First-principles data

[r2SCAN and r2SCAN+rVV10] trigonal C7H3N2NaO6 (space group P3121, #152): maximum polar LO phonon wavenumber = 3246 cm^-1
[r2SCAN] Na2Cu2Si4O11·2H2O (space group P-1): magnetic moment = 0.00 μB per atom
[r2SCAN with spin–orbit coupling] monoclinic RuPS (space group P21/c, #14) (remark: The undoped crystal's own electrons and holes change the coefficient by 10 μV/K or more up to 10¹⁸ per cm³ at 600 K and up to 10¹⁹ at 900 K, and the second set's often at heavier doping and lower temperature too. Those values hang on the gap, and on giving electrons and holes the same relaxation time. r2SCAN usually makes a gap too narrow. HSE06 gives these bands a gap of 1.23 eV): undoped electrical conductivity over relaxation time at 600 K = 0.012 ×10¹⁸ per Ω m s, undoped electrical conductivity over relaxation time at 900 K = 0.21 ×10¹⁸ per Ω m s
[r2SCAN+U] tetragonal FeScTeO6 (space group P42nm, #102), 300 K: a-axis lattice thermal conductivity = 14 W/m·K, κL along b = 14 W/m·K, LTC along the c-axis = 15 W/m·K
[r2SCAN] black ZnP2: percent change in lattice parameter a per 1% change in volume = 0.29, relative change in lattice constant b (%) for a volume expansion of 1% = 0.36, percent expansion of the c axis for 1% volume expansion = 0.35
[r2SCAN+U] monoclinic LiCrP2O7 (space group P21, #4): vib. free energy (50 K) = 97 meV per atom, vib. free energy (100 K) = 96 meV per atom, vib. free energy (200 K) = 90 meV per atom, vib. free energy (298 K) = 79 meV per atom, vib. free energy (600 K) = 13 meV per atom, vib. free energy (1000 K) = -124 meV per atom
[HSE06 with spin–orbit coupling] orthorhombic BaCaZnP2 (space group Cmc21, #36), conduction electrons: (PF/τ)_max (300 K) = 3.8 ×10¹⁰ W/(m K² s), (PF/τ)_max (600 K) = 11 ×10¹⁰ W/(m K² s), (PF/τ)_max (900 K) = 25 ×10¹⁰ W/(m K² s)
[HSE06 with spin–orbit coupling] orthorhombic LiSrSb (space group Pnma, #62), holes: Seebeck coefficient at 600 K and a carrier concentration of 1e+18 cm⁻³ = 457 uV/K, Seebeck coefficient at 600 K and a carrier concentration of 1e+19 cm⁻³ = 268 uV/K, Seebeck coefficient at 600 K and a carrier concentration of 1e+20 cm⁻³ = 122 uV/K
[r2SCAN] SrMg2Pt (space group Cmcm): average phonon frequency of the Sr atoms = 98 cm^-1, average phonon frequency of the Mg atoms = 210 cm^-1, average phonon frequency of the Pt atoms = 75 cm^-1
[r2SCAN+rVV10] tetragonal BaMg2Sb2 (space group I4/mmm, #139): √⟨u_c²⟩ of Ba at 298 K = 0.150 angstrom, rms thermal displacement of Ba atoms normal to the c axis at 298 K = 0.135 angstrom, √⟨u_c²⟩ of Mg at 298 K = 0.129 angstrom, rms thermal displacement of Mg atoms normal to the c axis at 298 K = 0.109 angstrom, √⟨u_c²⟩ of Sb at 298 K = 0.105 angstrom, rms thermal displacement of Sb atoms normal to the c axis at 298 K = 0.112 angstrom
[r2SCAN with spin–orbit coupling] Cu3POSe3 (space group Cm), electrons (remark: The undoped crystal's own electrons and holes change the coefficient by 10 μV/K or more up to 10¹⁸ per cm³ at 600 K and up to 10¹⁹ at 900 K, and the second set's often at heavier doping and lower temperature too. Those values hang on the gap, and on giving electrons and holes the same relaxation time. r2SCAN usually makes a gap too narrow. HSE06 gives these bands a gap of 1.28 eV): (PF/τ)_max (300 K) = 7.7 ×10¹⁰ W/(m K² s), (PF/τ)_max (600 K) = 24 ×10¹⁰ W/(m K² s), (PF/τ)_max (900 K) = 41 ×10¹⁰ W/(m K² s)
[r2SCAN with spin–orbit coupling] tetragonal CaAg2F8 (space group I422, #97): σa/τ (undoped, 900 K) = 0.00019 ×10¹⁸ per Ω m s, σcc/τ at zero doping and T = 900 K = 0.00023 ×10¹⁸ per Ω m s
[r2SCAN+rVV10] Cs4PbCl6 (space group R-3c): Cs RMS displacement per axis at 298 K = 0.175 angstrom, Pb RMS displacement per axis at 298 K = 0.138 angstrom, Cl RMS displacement per axis at 298 K = 0.173 angstrom
[HSE06] orthorhombic La2Cu2O5 (space group Pbam, #55), Cu 2p3/2 core electrons: EB referred to the valence-band maximum (VBM) = 929.39 eV
[r2SCAN+rVV10] monoclinic K2TeBr6 (space group P21/c, #14): average phonon frequency of the K atoms = 93 cm^-1, average phonon frequency of the Te atoms = 138 cm^-1, average phonon frequency of the Br atoms = 89 cm^-1
[r2SCAN+U and HSE06] orthorhombic Ca2MnO4 (space group Cmce, #64): high-frequency dielectric constant ε∞ = 4.95, ionic permittivity = 16.7, optical refractive index = 2.23, n_max − n_min = 0.057, optical reflectivity at photon energies below Eg = 0.144, αe = 10.9 Å³ per formula unit
[r2SCAN with spin–orbit coupling] trigonal Sr2CaBi2 (space group P-3m1, #164), holes (remark: The undoped crystal's own electrons and holes change the coefficient by 10 μV/K or more up to 10¹⁸ per cm³ at 600 K and up to 10¹⁹ at 900 K, and the second set's often at heavier doping and lower temperature too. Those values hang on the gap, and on giving electrons and holes the same relaxation time. r2SCAN usually makes a gap too narrow. HSE06 gives these bands a gap of 0.32 eV): Seebeck coefficient at room temperature and a carrier concentration of 1e+18 cm⁻³ = 381 uV/K, Seebeck coefficient at room temperature and a carrier concentration of 1e+19 cm⁻³ = 201 uV/K, Seebeck coefficient at room temperature and a carrier concentration of 1e+20 cm⁻³ = 75 uV/K, Seebeck coefficient at room temperature and a carrier concentration of 1e+21 cm⁻³ = 20 uV/K
[PBEsol with spin–orbit coupling] tetragonal ZrTe4 (space group P4/mcc, #124): energy of the highest-frequency phonon mode = 28 meV
[r2SCAN] monoclinic NaAl(AsO4)F (space group C2/c, #15) (remark: without LO-TO splitting): highest phonon wavenumber at q = 0 (without LO–TO splitting) = 919 cm^-1
[PBEsol with spin–orbit coupling] AlB2-type TaB2 (space group P6/mmm): SC gap = 1.8 meV, relative spread of the superconducting gap = 40 %, superconducting London penetration depth = 30 nm, coherence length = 57 nm, electronic heat capacity coefficient renormalised by electron-phonon coupling = 4.2 mJ/(K² mol of formula units), density of states at the Fermi level for both spins = 0.31 per eV per atom
[r2SCAN and r2SCAN+rVV10] hexagonal KZnAs (space group P-6m2, #187): no = 3.215, refractive index for light polarized along the c axis = 2.015
[HSE06 with spin–orbit coupling] K2MgCl4 (space group I4/mmm), electrons: Seebeck coefficient at 900 K and a carrier concentration of 1e+18 cm⁻³ = -522 uV/K, Seebeck coefficient at 900 K and a carrier concentration of 1e+19 cm⁻³ = -325 uV/K, Seebeck coefficient at 900 K and a carrier concentration of 1e+20 cm⁻³ = -146 uV/K
[r2SCAN with spin–orbit coupling] α-La2S3 (remark: The undoped crystal's own electrons and holes change the coefficient by 10 μV/K or more up to 10¹⁸ per cm³ at 900 K, and the second set's often at heavier doping and lower temperature too. Those values hang on the gap, and on giving electrons and holes the same relaxation time. r2SCAN usually makes a gap too narrow. HSE06 gives these bands a gap of 1.68 eV): σa/τ (undoped, 900 K) = 0.0029 ×10¹⁸ per Ω m s, ratio of b-axis electrical conductivity to relaxation time at 900 K without doping = 0.0027 ×10¹⁸ per Ω m s, σcc/τ at zero doping and T = 900 K = 0.0026 ×10¹⁸ per Ω m s
[r2SCAN] monoclinic CsYP2O7 (space group P21/c, #14): static εr = 7.0